Calculated properties

HSE06 predicts that Mn3TaO8 in Cmmm has a largest atomic magnetic moment of 3.26 μ_B, a μ_0M_s of 0.00 T and an energy advantage of parallel spin alignment over the best alternative arrangement of -7 meV per magnetic atom.
r2SCAN+U+rVV10 gives NiS2O6F2 in P-3 a 4-phonon to total scattering rate ratio τ_4ph⁻¹/τ_tot⁻¹ for heat-carrying modes (phonon BTE, r2SCAN+U, 300 K) of 22.5 % and a mean free path at which the normalized cumulative κph reaches 0.5 at 300 K in r²SCAN+U BTE calculations of 14.3 nm.